Computed values

According to HLE17, monoclinic K$_4$NaLiB$_2$P$_4$ (space group Cm, #8) (at a pressure of 3 GPa) has a m$_h$* (harmonic average over directions) of 1.426 m_0 and a median of the energy distribution of optical transitions of 4.901 eV.
At the r2SCAN+rVV10 level, Al4InP2Sb3 (space group Imm2) (+1.5% uniaxial strain along [001]) shows a m$_h$* (harmonic average over directions) of 0.233 m_0.
According to PBEsol, rhombohedral Pb$_4$S$_2$SeTe (space group R3m, #160) (ordered, space group R3m, 10% unlike pairs) (remark: doubtful: the gap is so narrow that the bands may be inverted) has a m$_h$* (harmonic average over directions) of 0.126 m_0.
According to rVV10, triclinic C$_{11}$H$_8$BrN$_3$O (space group P$\bar{1}$, #2) (at a pressure of 1 GPa) (remark: doubtful) has a m$_h$* (harmonic average over directions) of 2.114 m_0.
According to GLLB-SC, wurtzite ZnSe (space group P63mc) (+3% uniaxial strain along [11-20], other dimensions held) has a m$_h$* (harmonic average over directions) of 0.285 m_0. In experiments on unstrained ZnSe (F-43m), the hole mass is 0.6 m_e (density-of-states).
At the PBEsol level, CdSnBr6 (space group P3) shows a m$_h$* (harmonic average over directions) of 0.887 m_0 and a total-energy difference E − E(ordered R$\bar{3}$) of 24.63 meV/atom.
At the r2SCAN level, InAsS3Se (space group P1) (on the lattice of InPS3Se) shows a m$_h$* (harmonic average over directions) of 0.838 m_0, a G$_{Hill}$ of 11.63 GPa, an E$_{VRH}$ of 30.24 GPa, a Poisson's ratio from the Hill-averaged bulk and shear moduli of 0.300 and an isotropic aggregate V$_P$ of 3.233 km s⁻¹.
At the TASK level, tetragonal CsK$_3$S$_2$ (space group P$\bar{4}$m2, #115) shows a m$_h$* (harmonic average over directions) of 2.499 m_0.